At the r²SCAN+rVV10 level, a surface In atom (bonded to 4 O, and to F of the adsorbate; 0.8 Å below the adsorbate-free surface's top heavy atom; one of 2 alike) beside reacted NF3 (split into NO (with O from the slab, on O) and 3 × F (on In)) on bare bixbyite In2O3(111) (coverage 0.56 per nm²) (remark: other products may be lower) shows a minimum bond distance r_min(In–O) of 2.09 Å, a maximum In–O bond length of 2.24 Å and a distance from surface In to the bonded F atom of the adsorbate of 2.20 Å.